DFT results

Q: What does r2SCAN meta-GGA give for CrHfN [#129] (remark: With all its spins parallel, the crystal lies 208 meV per spin above this order in r2SCAN, which is far less than in the model. So its spins don't follow the model, and none of these values can be relied on)?
A: The average spin moment per Cr atom including induced moments is 1.91 Bohr magnetons.

Q: What does r2SCAN meta-GGA give for Ti2Cu2Au [#127]?
A: The ε1 at 633 nm is 3.1 and the imaginary permittivity ε″ at 633 nm is 26.